Simulation summary

Ag1 Hf2 Pt9 (#123) | r²SCAN | volume per atom 15.9 Å^3/atom
Al1 Ga1 O4 Zn1 (#74) | r²SCAN | valence-band separation Ev1 − Ev2 0.00 eV
Ti(N3)Cl3 (P-1) | r2SCAN+rVV10 | elastic stiffness constant C11 51.8 GPa | elastic stiffness constant C12 6.6 GPa | elastic stiffness constant C13 10.0 GPa | elastic stiffness constant C22 17.4 GPa | elastic stiffness constant C23 6.2 GPa | elastic stiffness constant C33 20.9 GPa
Au1 Ni4 Tm1 (#216) | r²SCAN | Re εr at 633 nm wavelength -11 | optical dielectric constant (imaginary part, 633 nm) 25
CoF2 (Pnma) | r2SCAN+U | closest Co–F contact distance 2.02 Å
B1 Ge6 Ta10 (#162) | r²SCAN | unscreened Drude plasma energy 3.18 eV | lowest-energy plasmon 20.82 eV | solar-weighted absorptance of an optically thick sample 43 % | VLT (10 nm film) 21 % | spectral extent of optical hyperbolicity 0.00 eV | average interband dielectric loss factor ε″ over the 800–2500 nm band 43
Ge2 La1 Pd1 Ru1 (#119), 99Ru Mössbauer spectrum | r²SCAN | Ru Mössbauer isomer shift with respect to ruthenium metal -0.51 mm/s | quadrupolar coupling constant at the Ru nucleus -0.41 mm/s | EFG tensor eigenvalue Vzz for Ru -5.36 ×10²¹ V/m² | Ru-site field-gradient asymmetry parameter 0.00
Pb2PaMoO6 (C2/m) | r2SCAN+U shifted to the HSE06 gap | computed E_onset − Eg 0.96 eV | direct optical absorption onset E_onset at 10 μm⁻¹ 3.06 eV | 589 nm absorption coefficient due to k-conserving transitions 1.9 per μm | ideal solar cell efficiency for a 0.5 μm thick absorber with direct absorption only 11.7 %
Li2 Mn1 Ni1 O8 P2 (#11) | HSE06 | computed minimum vertical gap between the valence and conduction bands 4.35 eV
C22H38N2O6S2 (#2) | HSE06 | computed minimum vertical gap between the valence and conduction bands 4.10 eV | computed Eg (with SOC) 4.04 eV
Ag1 Sb3 Ti5 (#193) | r²SCAN | per-atom electron population of the occupied Sb(5p) states 3.8 | DOS-weighted average of E − EF over occupied Sb 5p states -3.95 eV
Ca1 Cu1 P1 (#187) | r²SCAN | spectral extent of optical hyperbolicity 0.09 eV | average interband dielectric loss factor ε″ over the 800–2500 nm band 0.38